Q: What does r2SCAN give for an O atom (neighbours Ga at 1.79 Å (which has 3 O), Zn at 1.93 Å (4 O), Zn at 2.08 Å (3 O); 2.2 Å from the defect) at an O vacancy holding one H (charge 0; as H on metal; the missing O was bonded to 2 Ga and 2 Zn; nearest metals Zn at 1.7 Å, Zn at 2.0 Å, Ga at 2.2 Å, Ga at 2.4 Å and Zn at 3.4 Å) in InGaZnO4 in the amorphous phase (remark: a learned potential made the glass; this form is never the stable one in HSE06)?
A: The l = 0 component of the spin population in the atom's PAW augmentation sphere is 0.004 electrons and the p spin population ρ_p inside the atom's PAW sphere is 0.078 electrons.